When BaGa3H3Ra2Si3 in R3 is calculated with PET-MAD-S 1.6 (machine-learned potential), the C44 is 30.25 GPa, the Poisson's ratio (Hill) is 0.231, the speed of sound (longitudinal, polycrystalline) is 3.880 km/s, the S-wave velocity of the polycrystalline material is 2.295 km/s and the Debye temperature from elastic wave velocities is 269.4 K.
When Al2Ir2MnNiTi2 in P-4m2 is calculated with PET-OMat-S (machine-learned potential), the C44 is 111.6 GPa, the Poisson's ratio (Hill) is 0.309, the speed of sound (longitudinal, polycrystalline) is 5.651 km/s, the S-wave velocity of the polycrystalline material is 2.973 km/s and the Debye temperature from elastic wave velocities is 414.8 K.
When BGaIn2Sb4 in I-42m is calculated with PBEsol, the C44 is 35.48 GPa, the Poisson's ratio (Hill) is 0.279, the estimated Vickers hardness (empirical correlation) is 4.197 GPa, the speed of sound (longitudinal, polycrystalline) is 3.938 km/s, the S-wave velocity of the polycrystalline material is 2.179 km/s and the Debye temperature from elastic wave velocities is 237.2 K.
When Cu4Rh in I4/m is calculated with SevenNet-l3i5 (machine-learned potential), the C44 is 69.30 GPa, the Poisson's ratio (Hill) is 0.385, the speed of sound (longitudinal, polycrystalline) is 4.863 km/s, the S-wave velocity of the polycrystalline material is 2.107 km/s and the Debye temperature from elastic wave velocities is 305.8 K.